Simulation summary

* PdAl6 in Cmcm: r²SCAN plasma frequency 6.53 eV, rms Fermi velocity 8.31 ×10⁵ m/s, resistivity times mean free path 10.3 ×10⁻¹⁶ Ω m², lowest plasma frequency 5.35 eV, highest plasma frequency 7.12 eV, resistivity times mean free path along best axis 8.87 ×10⁻¹⁶ Ω m²
* CuAu4 in I4/mmm: r²SCAN plasma frequency 8.43 eV, rms Fermi velocity 12.7 ×10⁵ m/s, resistivity times mean free path 9.00 ×10⁻¹⁶ Ω m², lowest plasma frequency 8.43 eV, highest plasma frequency 8.45 eV, resistivity times mean free path along best axis 8.87 ×10⁻¹⁶ Ω m²
* Ag6Zn4Al in Cmcm: r²SCAN plasma frequency 7.38 eV, rms Fermi velocity 12.4 ×10⁵ m/s, resistivity times mean free path 11.5 ×10⁻¹⁶ Ω m², lowest plasma frequency 6.16 eV, highest plasma frequency 8.24 eV, resistivity times mean free path along best axis 9.40 ×10⁻¹⁶ Ω m²
* V12Co in R-3m: r²SCAN plasma frequency 2.39 eV, rms Fermi velocity 1.94 ×10⁵ m/s, resistivity times mean free path 18.8 ×10⁻¹⁶ Ω m², lowest plasma frequency 2.38 eV, highest plasma frequency 2.40 eV, resistivity times mean free path along best axis 17.4 ×10⁻¹⁶ Ω m²